formula & space group & system & theory & net magnetic moment [μB/atom] \\
\hline
tetragonal CuFeSb & P4/nmm, #129 & (100) slab, thickness t = 3.8 Å & PBEsol & 0.79 \\
rhombohedral Zr$_{2}$VSe$_{6}$ & R-3, #148 & - & HISS & 0.11 \\
monoclinic Mg$_{2}$ZnNiO$_{4}$ & Pm, #6 & - & HISS & 0.25 \\
CrSeBr & P3m1 & sheet, 2 layers & LDA & 1.00 \\